Computed values

- V2Hf4Ge5 (No. 72): r2SCAN cell volume per atom 17 Å3/atom
- ZnHgCd4Te6 (No. 156): PBEsol volumetric mass density 6.218 g/cm^3, avg. NN distance rNN 2.760 Å, lattice parameter a 4.522 Å, c-axis lattice parameter 22.34 Å, average distance from the Te site to its 4 nearest neighbors 2.778 Å